Q: What does HSE06 give for SrAl2ZrO6 in #155 (at p = 12 GPa)?
A: The computed E_gap is 5.14 eV.

Task: estimate the rVV10 result for Hf2TiN3 in #15 (remark: doubtful: it includes the strain energy of another functional's geometry).
Answer: heat of formation -1.75 eV/atom

Q: What does PBE give for PbGe3 in P-6m2 (remark: without LO-TO splitting)?
A: The ω_max(Γ) is 250 1/cm.

Task: estimate the PBEsol result for LaPrCF in #160.
Answer: mass per unit volume 7.305 g cm⁻³, mean nearest-neighbor separation 2.551 Å, unit cell dimension a 3.681 Å, length of lattice vector c 18.07 Å and mean distance between the praseodymium site and the 6 closest atoms 2.549 Å

Task: estimate the SevenNet-l3i5 (machine-learned potential) result for SnSiGe in #8 (biaxially strained by +1.6% in the (100) plane) (remark: without LO-TO splitting).
Answer: ω_max(Γ) 344 1/cm

Q: What does MACE-MPA-0 (machine-learned potential) give for Al4HfZrC5 in R3m (+1.6% biaxial strain in the (0001) plane)?
A: The volume is 12.4 Å^3/atom.

Task: estimate the WC result for ordered Sn0.25Si0.75O2 in #12.
Answer: computed E_gap 3.10 eV

Q: What does r2SCAN give for NaTlO in #186 (biaxially strained by +1% in the (0001) plane)?
A: The hole effective mass mh* harmonically averaged over directions is 1.748 m_e, the strain energy is 1.056 meV atom⁻¹ and the mean in-plane stress (negative in compression) is 0.853 GPa.